Computed values

Compound  Symmetry  System  Theory  Result
FeIn₃Al₈Sb₁₂  No. 1  -  r2SCAN+rVV10  density 4.75 g cm⁻³; decomposition energy (negative if stable) 63 meV/atom; E_coh per atom 3.33 eV per atom
Sr₇ZnZr₈(BO₃)₁₆  No. 1  no spin  r2SCAN0  density 4.11 g cm⁻³
Ba₂ZrO₃  No. 71  -  r2SCAN+rVV10  density 6.06 g cm⁻³; decomposition energy (negative if stable) 115 meV/atom; E_coh per atom 6.10 eV per atom; density of states at the Fermi level 0.13 per eV per atom
Sc5HfC4  C2/m  -  r2SCAN+rVV10  density 4.86 g cm⁻³; decomposition energy (negative if stable) 25 meV/atom; E_coh per atom 6.56 eV per atom; density of states at the Fermi level 0.19 per eV per atom
Ga₂Se₅  No. 12  -  r2SCAN+rVV10  density 4.97 g cm⁻³; decomposition energy (negative if stable) 33 meV/atom; E_coh per atom 3.26 eV per atom
Lu2WO6  P2/c  -  r2SCAN+rVV10  density 9.85 g cm⁻³; decomposition energy (negative if stable) -59 meV/atom; E_coh per atom 7.19 eV per atom
ordered Zr₂Sn₀.₁₂₅Si₀.₈₇₅  No. 97  -  DFT-r2SCAN  density 6.19 g cm⁻³; decomposition energy (negative if stable) 23 meV/atom; E_coh per atom 6.07 eV per atom; density of states at the Fermi level 0.46 per eV per atom
BeAlB  No. 216  -  DFT-r2SCAN  density 2.56 g cm⁻³; decomposition energy (negative if stable) -31 meV/atom; E_coh per atom 4.61 eV per atom; density of states at the Fermi level 0.01 per eV per atom